crystal & space group & functional & thermopower of the undoped material at 300 K on which the two transport models agree [μV/K] \\
\hline
Hf$_4$Te$_3$Se$_5$ & R3m & derived from Boltzmann transport at a constant relaxation time (r2SCAN's bands fitted to HSE06's, with spin-orbit coupling), and from Boltzmann transport with scattering in proportion to the density of states (r2SCAN's bands fitted to HSE06's, with spin-orbit coupling) & 2 \\
WC-type hafnium monosulfide & - & derived from Boltzmann transport at a constant relaxation time (r2SCAN's bands fitted to HSE06's, with spin-orbit coupling), and from Boltzmann transport with scattering in proportion to the density of states (r2SCAN's bands fitted to HSE06's, with spin-orbit coupling) & 38 \\
zinc-blende ZnPo & - & derived from Boltzmann transport at a constant relaxation time (r2SCAN's bands fitted to HSE06's, with spin-orbit coupling), and from Boltzmann transport with scattering in proportion to the density of states (r2SCAN's bands fitted to HSE06's, with spin-orbit coupling) & -67 \\
NiHf$_2$S$_4$ & Fd-3m & derived from Boltzmann transport at a constant relaxation time (r2SCAN's bands fitted to HSE06's, with spin-orbit coupling), and from Boltzmann transport with scattering in proportion to the density of states (r2SCAN's bands fitted to HSE06's, with spin-orbit coupling) & 12 \\
germanium telluride (GeTe) & P6$_3$mc & derived from Boltzmann transport at a constant relaxation time (r2SCAN's bands fitted to HSE06's, with spin-orbit coupling), and from Boltzmann transport with scattering in proportion to the density of states (r2SCAN's bands fitted to HSE06's, with spin-orbit coupling) & 0.0 \\